A neutral vacant aluminum site (site 4 of 4) in Al5Mn (space group #11) (36-atom simulation cell, Al-rich chemical potentials) was studied in DFT (r2SCAN) (remark: doubtful: the cells may be in different spin or electronic states, so their differences needn't come from the stated change), where its formation energy equals 0.1 eV. A neutral vacant germanium site (next to 2 Co, 2 Ge, 2 Ni and 5 Si) in Ni2Co2Si3Ge5 (space group #8) (supercell size: 36 atoms, reference: pure elements) was studied in BEEF-vdW (remark: doubtful: it includes the strain energy of another functional's geometry), where its formation energy equals 1.2 eV. Within HSE12s, neutral interstitial silver in PtAgRbF6 (space group #149) (simulation box of 27 atoms) (remark: doubtful) is found to have a net spin moment of the cell of 0.000 μB and a largest spin moment on one atom of 0.000 μB. Within DFT (PBEsol), the (110) face of fluorite neptunia (d_slab = 5.6 Å) is found to have a surface energy of 1.4 J/m². Nb8RuAl3C4 (space group Imm2) was studied in rSCAN, where its density of states within about 0.4 eV of the Fermi level equals 0.390 states/eV per atom. Within DFT-LDA, GaAlSbAs (space group #65) (remark: doubtful: it includes the strain energy of another functional's geometry) is found to have a formation energy of -0.2 eV per atom. A neutral Cu-on-Al antisite in CuAlGe (space group F-43m) (24-atom cell) was studied in HSE12s, where its density of states within about 0.4 eV of the Fermi level equals 0.243 states/eV per atom. A 2D sheet of NiPtS4 (space group #10) (1-layer slab) was studied in HSE06+D3(BJ) (remark: doubtful: it includes the strain energy of another functional's geometry), where its formation energy equals -0.3 eV per atom. Within rVV10, a neutral Se vacancy (site 2 of 6) in Hf4PtSe6Te4 (space group P3m1) (45-atom cell, from the pure elements) is found to have a formation energy of 3.5 eV. A nickel-on-iridium substitution (next to 12 Ir) in RhIr3 (space group #123) (1 out of 24) was studied in BEEF-vdW (remark: doubtful: it includes the strain energy of another functional's geometry), where its substitution energy equals 0.1 eV. The (110) surface of VTaNbC3 (space group I4mm) (8.7 Å film) was studied in DFT (r2SCAN), where its surface energy equals 1.5 J/m². Zn2MgSe2Te (space group #44) was studied in DFT (r2SCAN), where its formation energy equals -0.9 eV per atom. Within PBEsol+D3, the (100) surface of InAlSb2 (space group P-4m2) (6.7 Å film) is found to have an electron affinity of 4.5 eV. Within PET-OMat-S (machine-learned potential), the (100) face of W4Ta (space group #87) (d_slab = 17.8 Å) is found to have a surface energy of 3.4 J/m². CuMnLi14O9 (space group #143) was studied in DFT (PBEsol), where its lattice constant a equals 5.747 Å and its lattice constant c equals 7.911 Å. Within rev-vdW-DF2, the (100) face of RhNb4Ti4 (space group #139) (d_slab = 9.6 Å) is found to have a density of states within about 0.2 eV of the Fermi level of 1.211 states/eV per atom. In substituting for Zn in Mg2HgZnTe4 (space group P-4m2) (1 in 4) was studied in DFT-LDA (remark: doubtful: it includes the strain energy of another functional's geometry), where its substitution energy equals 0.6 eV. Within DFT (r2SCAN), the (11-20) face of Cu2Ca2AsSb (space group #187) (d_slab = 6.4 Å) is found to have a surface energy of 1.0 J/m². TiCu4Al (space group Cmmm) was studied in hybrid DFT (HSE06), where its computed band gap equals 0.0 eV. Within DFT (PBEsol), InBN2 (space group #122) is found to have a bulk modulus of 231 GPa. Within LDA+U, a sheet of NdTe3 (space group Cmcm) (1 layer) is found to have a spin polarisation near the Fermi level of -2.96 % and a largest spin moment on one atom of 2.894 μB. Within hybrid DFT (HSE06), a neutral vacant oxygen site (next to 2 Hf and 1 Ti) in TiWHf2O8 (space group #5) (supercell size: 36 atoms, reference: pure elements) (remark: doubtful: it includes the strain energy of another functional's geometry) is found to have a formation energy of 5.5 eV. A lithium-on-magnesium substitution in GaMg2 (space group #194) (1 out of 36) was studied in WC, where its density of states within about 0.4 eV of the Fermi level equals 0.407 states/eV per atom. Within DFT (PBEsol), SnCrCu2S4 (space group #111) is found to have a net magnetic moment of 0.4 μB per atom.